DFT results

At the r2SCAN level, Cs₃KAu₂P₂ (Pm) shows a mean distance from the Au site to its 2 nearest neighbours of 2.400 Å.